DFT results

[PBEsol] Si(100)-(2×1):H,OH (one of each per dimer, OH at the same end of every dimer in a row), band of the Si-O stretch of OH bonded to Si (one mode per cell) at the reacting site after the step O-H* + Hf(NEtMe)4 → O-Hf(NEtMe)3* + HNEtMe, 1.2 nm² cell (remark: the product may have lower forms): average bond length for the stretching mode = 1.654 Å
[r2SCAN+rVV10] amorphous Si3N4 with 4.3 F and 4.3 NH per nm², band of the N-H stretch of hydrogen-bonded NH bonded to two Si (one mode per cell), 1.2 nm² cell (remark: one small patch, and a learned potential made the glass): average bond length for the stretching mode = 1.015 Å, Cartesian interatomic force constant along the bond = 40.9 eV/Å², H-bond contact distance between H and F = 2.19 Å
[PBEsol] hydroxylated (0001) surface of α-Al₂O₃ at a bridging OH coverage of 15.3 nm⁻², band of the Si-H stretch of SiH2 bonded to Cl and O (2 modes per cell) at the reacting site after the step O-H* + SiH2Cl2 → O-SiH2Cl* + HCl, 1.4 nm² cell (remark: the product may have lower forms): average bond length for the stretching mode = 1.493 Å
[PBEsol] Ge(100)-(2×1):H,OH (one of each per dimer, OH at the same end of every dimer in a row), band of the Hf-Cl stretch of Cl bonded to Hf (the higher in wavenumber of 2 such; one mode per cell) at the reacting site after the step O-H* + HfCl4 → O-HfCl3* + HCl, 1.3 nm² cell (remark: the product may have lower forms): average bond length for the stretching mode = 2.328 Å
[r2SCAN+rVV10] trimethylsilylated amorphous SiO₂ (2.1 OSiMe3 nm⁻², 2.1 OH nm⁻²), band of the O-H stretch of hydrogen-bonded OH bonded to Si (one mode per cell), 1.5 nm² cell (remark: one small patch, and a learned potential made the glass): average bond length for the stretching mode = 0.971 Å, Cartesian interatomic force constant along the bond = 42.9 eV/Å², H-bond contact distance between H and O = 1.70 Å
[PBEsol] fluorinated wurtzite ZnO(10-10), with 11.9 F per nm², band of the antisymmetric Zn-F stretch of F bonded to two Zn (mixed with the skeletal bend at Zn bonded to two F and two O; skeletal bend at Zn bonded to four F and O; the higher in wavenumber of 2 such; 8 modes per cell), 1.3 nm² cell: average bond length for the stretching mode = 1.937 Å
[PBEsol] hydroxylated (1̄11)-oriented monoclinic HfO₂ surface with 2.3 × 10¹⁴ terminal and 2.3 × 10¹⁴ bridging OH per cm², band of the O-H stretch of hydrogen-bonded OH bonded to two Hf (the higher in wavenumber of 2 such; one mode per cell) at the reacting site after the step O-H* + MoO2Cl2 → O-MoO2Cl* + HCl, 1.3 nm² cell (remark: the product may have lower forms): average bond length for the stretching mode = 0.983 Å
[rev-vdW-DF2] clean Si0.75Ge0.25(001)-2×1, band of the Si-H stretch of SiH bonded to Ge and two Si (one mode per cell) at the reacting site after the step GeH4(g) → GeH3* + H* (at the two atoms of one dimer (bare Si and bare Si)), 2.4 nm² cell (remark: the product may have lower forms): average bond length for the stretching mode = 1.506 Å